Computed values

Within r2SCAN, with faces that a learned potential relaxed and DFT didn't, Sc3Ta2Pb2B8 (space group P-6m2) is found to have a formation energy of a 5 nm particle, from slabs that a learned potential relaxed and DFT didn't of -0.602 eV per atom.
Ta6Li5Se12 (space group P-31m, No. 162) was studied in r2SCAN, with faces that a learned potential relaxed and DFT didn't, where its formation energy of a 5 nm particle, from slabs that a learned potential relaxed and DFT didn't equals -0.993 eV per atom.
Within r2SCAN+rVV10, with faces that a learned potential relaxed and DFT didn't, SnHf2CaS6 (space group P2_1/m, No. 11) is found to have a formation energy of a 5 nm particle, from slabs that a learned potential relaxed and DFT didn't of -1.558 eV per atom.
Within r2SCAN, with faces that a learned potential relaxed and DFT didn't, TaSiSb (space group P4/nmm, No. 129) is found to have a formation energy of a 5 nm particle, from slabs that a learned potential relaxed and DFT didn't of -0.076 eV per atom.
Ir2Se3O9 (space group P6_3/m, No. 176) was studied in r2SCAN, with faces that a learned potential relaxed and DFT didn't, where its formation energy of a 5 nm particle, from slabs that a learned potential relaxed and DFT didn't equals -0.590 eV per atom.
Bi4Zn3RhHf10Cs (space group P4mm, No. 99) was studied in r2SCAN+rVV10, with faces that a learned potential relaxed and DFT didn't, where its formation energy of a 5 nm particle, from slabs that a learned potential relaxed and DFT didn't equals -0.159 eV per atom.
Within r2SCAN, with faces that a learned potential relaxed and DFT didn't, AlTa7 (space group Im-3m, No. 229) is found to have a formation energy of a 5 nm particle, from slabs that a learned potential relaxed and DFT didn't of 0.325 eV per atom.
Fe2ZnO4 (space group P2_1/m, No. 11) was studied in r2SCAN+U, with faces that a learned potential relaxed and DFT didn't, where its formation energy of a 5 nm particle, from slabs that a learned potential relaxed and DFT didn't equals -1.525 eV per atom.
Ni4Sm3Si4I (space group I-4m2, No. 119) was studied in r2SCAN, with faces that a learned potential relaxed and DFT didn't, where its formation energy of a 5 nm particle, from slabs that a learned potential relaxed and DFT didn't equals -0.736 eV per atom.
Within r2SCAN, with faces that a learned potential relaxed and DFT didn't, HfPb2O4 (space group P4_2/mbc, No. 135) is found to have a formation energy of a 5 nm particle, from slabs that a learned potential relaxed and DFT didn't of -2.229 eV per atom.
Cu3CoHf3Si2 (space group P-62m, No. 189) (face: (0 0 1)) was studied in r2SCAN+rVV10, with faces that a learned potential relaxed and DFT didn't, where its formation energy of a 5 nm particle, from slabs that a learned potential relaxed and DFT didn't equals -0.217 eV per atom.
Sn5Se9 (space group R-3m) was studied in r2SCAN+rVV10, with faces that a learned potential relaxed and DFT didn't, where its formation energy of a 5 nm particle, from slabs that a learned potential relaxed and DFT didn't equals -0.335 eV per atom.
Zr5Bi2O13 (space group P2_1/c, No. 14) (face: (1 7 -1)) was studied in r2SCAN, with faces that a learned potential relaxed and DFT didn't, where its formation energy of a 5 nm particle, from slabs that a learned potential relaxed and DFT didn't equals -2.995 eV per atom.
Within r2SCAN, with faces that a learned potential relaxed and DFT didn't, Al5Re2Li (space group P4/mmm, No. 123) (face: (0 0 1)) is found to have a formation energy of a 5 nm particle, from slabs that a learned potential relaxed and DFT didn't of 0.017 eV per atom.
ReGaO5 (space group I-4, No. 82) was studied in r2SCAN, with faces that a learned potential relaxed and DFT didn't, where its formation energy of a 5 nm particle, from slabs that a learned potential relaxed and DFT didn't equals -1.697 eV per atom.
Cd9Hg2 (space group P-6m2, No. 187) was studied in r2SCAN+rVV10, with faces that a learned potential relaxed and DFT didn't, where its formation energy of a 5 nm particle, from slabs that a learned potential relaxed and DFT didn't equals 0.120 eV per atom.